DFT results

When polar orthorhombic (Pca21) ZrO2 with Ba on 3.12% of the cation sites and Mo on 3.12% of the cation sites (stress-free, one quasi-random Zr30BaMoO64 cell, single domain, axis 1 the long one and 3 along the polarization as counted from fluorite) is calculated with r²SCAN (remark: not checked against measurements), the elastic constant C11 is 212 GPa, the elastic constant C22 is 332 GPa, the elastic constant C33 is 327 GPa, the elastic constant C23 is 110 GPa, the elastic constant C13 is 49 GPa and the elastic constant C12 is 79 GPa. When the polar Pca2₁ phase of Hf0.5Zr0.5O2 with 6.25 cat.% La and 3.12 cat.% W (stress-free, one quasi-random Zr15Hf14La2WO64 cell, single domain, axis 1 the long one and 3 along the polarization as counted from fluorite) is calculated with DFT-LDA (remark: not checked against measurements), the elastic constant C11 is 372 GPa, the elastic constant C22 is 387 GPa, the elastic constant C33 is 364 GPa, the elastic constant C23 is 137 GPa, the elastic constant C13 is 125 GPa and the elastic constant C12 is 157 GPa. When polar orthorhombic (Pca21) HfO2 with N on 3.12% of the anion sites and compensating vacancies on 1.56% of the O sites ((001) film at -2% biaxial strain, Hf32O61N2 cell, single domain, axis 1 the long one and 3 along the polarization as counted from fluorite) is calculated with DFT-LDA (remark: not checked against measurements), the elastic constant C11 is 484 GPa, the elastic constant C22 is 423 GPa, the elastic constant C33 is 451 GPa, the elastic constant C23 is 165 GPa, the elastic constant C13 is 161 GPa and the elastic constant C12 is 219 GPa. We ran DFT-LDA on the polar Pca2₁ phase of HfO2 with 3.12 cat.% Mg and 6.25 cat.% Ta (stress-free, one quasi-random Hf29Ta2MgO64 cell, single domain, axis 1 the long one and 3 along the polarization as counted from fluorite) (remark: not checked against measurements) and found that its elastic constant C11 is 420 GPa, its elastic constant C22 is 412 GPa, its elastic constant C33 is 397 GPa, its elastic constant C23 is 136 GPa, its elastic constant C13 is 129 GPa and its elastic constant C12 is 167 GPa. When wurtzite ZnS containing 25 at.% magnesium relative to total cations (stress-free, one quasi-random Zn36Mg12S48 cell, single domain) is calculated with r2SCAN+rVV10 (remark: not checked against measurements), the elastic constant C11 is 117 GPa, the elastic constant C12 is 59 GPa, the elastic constant C13 is 48 GPa, the elastic constant C33 is 134 GPa and the elastic constant C44 is 25 GPa. We ran r²SCAN on (Mg, W)-codoped w-GaN with Mg on 12.5% and W on 4.17% of cation sites (stress-free, one quasi-random Ga40Mg6W2N48 cell, single domain) (remark: not checked against measurements) and found that its elastic constant C11 is 318 GPa, its elastic constant C12 is 124 GPa, its elastic constant C13 is 94 GPa, its elastic constant C33 is 322 GPa and its elastic constant C44 is 86 GPa.